Q: What does r²SCAN+rVV10 give for a single Ti adatom on clean Si(100)-p(2×2) with buckled dimers?
A: The d(ad–Si), shortest, most stable site is 2.40 Å, the Δz from the clean surface's topmost atom, at the most stable binding site is 0.39 Å, the Bader charge at the most stable site is 1.27 e and the absolute Hirshfeld spin moment of the adatom at its most stable site is 0.00 Bohr magnetons.